Simulation summary

Calculations on L21 Au₂InLu (after r2SCAN structural relaxation) with DFT-PBEsol yield an average carrier speed at the Fermi level of 9.81 ×10⁵ m/s.
With DFT-r2SCAN, we obtain for NaAuIn2 in Cmcm (r2SCAN structure, axes a < c < b) an average carrier speed at the Fermi level of 8.71 ×10⁵ m/s.
With r2SCAN + SOC, we obtain for CaIn₄Pd in Cmcm (r²SCAN meta-GGA geometry, axes labelled b, c, a from longest to shortest) an average carrier speed at the Fermi level of 9.12 ×10⁵ m/s.
With r2SCAN + SOC, we obtain for La11Ni4In9 in Cmmm (r2SCAN structure, axes c < a < b) an average carrier speed at the Fermi level of 3.13 ×10⁵ m/s.
Calculations on Ni₄ScSn in F4̄3m (after r2SCAN structural relaxation) with DFT-PBEsol yield an average carrier speed at the Fermi level of 2.58 ×10⁵ m/s.
Calculations on Heusler GaNbNi₂ (after r2SCAN structural relaxation) with DFT-HSE06 (remark: the lattice has imaginary phonons at 295 K in one or more functionals) yield an average carrier speed at the Fermi level of 5.42 ×10⁵ m/s.
With r2SCAN + SOC, we obtain for C15 LaPt2 in Fd-3m (r2SCAN structure) an average carrier speed at the Fermi level of 4.35 ×10⁵ m/s.
With DFT-r2SCAN, we obtain for AlPPt₅ in P4/mmm (after r2SCAN structural relaxation) an average carrier speed at the Fermi level of 7.58 ×10⁵ m/s.
Calculations on Cu₄MgY in F4̄3m (after r2SCAN structural relaxation) with r2SCAN + SOC yield an average carrier speed at the Fermi level of 5.80 ×10⁵ m/s.
With DFT-r2SCAN, we obtain for AsCuGeZr in P4/nmm (after r2SCAN structural relaxation) an average carrier speed at the Fermi level of 7.27 ×10⁵ m/s.
Calculations on AuGeLu in P6₃mc (after r2SCAN structural relaxation) with LAK yield an average carrier speed at the Fermi level of 4.65 ×10⁵ m/s.
Calculations on BRh₆Sn₄ in P6₃/mmc (after r2SCAN structural relaxation) with DFT-PBEsol yield an average carrier speed at the Fermi level of 4.41 ×10⁵ m/s.
Calculations on BaGe₂Ni₂ in I4/mmm (after r2SCAN structural relaxation) with r2SCAN + SOC yield an average carrier speed at the Fermi level of 5.84 ×10⁵ m/s.
With r2SCAN + SOC, we obtain for HfSb in P2₁3 (after r2SCAN structural relaxation) an average carrier speed at the Fermi level of 6.03 ×10⁵ m/s.
With DFT-r2SCAN, we obtain for tetragonal zirconium trialuminide (after r2SCAN structural relaxation) an average carrier speed at the Fermi level of 7.78 ×10⁵ m/s.
With DFT-HSE06, we obtain for gamma-zirconium monohydride (after r2SCAN structural relaxation) an average carrier speed at the Fermi level of 5.31 ×10⁵ m/s.
With DFT-r2SCAN, we obtain for Al₃Os₂ in I4/mmm (after r2SCAN structural relaxation) an average carrier speed at the Fermi level of 6.30 ×10⁵ m/s.
Calculations on YZnSn2 in P4/nmm (r2SCAN structure) with DFT-HSE06 yield an average carrier speed at the Fermi level of 9.45 ×10⁵ m/s.
With DFT-PBEsol, we obtain for HfP₂ (hafnium diphosphide) in Pnma (geometry optimized at the r²SCAN level, axis convention b < a < c) an average carrier speed at the Fermi level of 5.48 ×10⁵ m/s.
Calculations on InSr in Fdd2 (crystal structure from r2SCAN, cell edges c, a, b in order of increasing length) with DFT-HSE06 (remark: its Fermi surface is small, so slight doping could change this greatly) yield an average carrier speed at the Fermi level of 2.86 ×10⁵ m/s.
With DFT-r2SCAN, we obtain for Ge₄Na₃Pt₄ in I4̄3m (after r2SCAN structural relaxation) an average carrier speed at the Fermi level of 6.76 ×10⁵ m/s.
Calculations on B₂LuRu₃ in P6/mmm (after r2SCAN structural relaxation) with r2SCAN + SOC yield an average carrier speed at the Fermi level of 4.42 ×10⁵ m/s.
Calculations on LaPtIn in P-62m (r2SCAN structure) with DFT-r2SCAN yield an average carrier speed at the Fermi level of 4.09 ×10⁵ m/s.
Calculations on pašavaite (Pb₂Pd₃Te₂) (r²SCAN meta-GGA geometry, axes labelled b, c, a from longest to shortest) with LAK yield an average carrier speed at the Fermi level of 6.59 ×10⁵ m/s.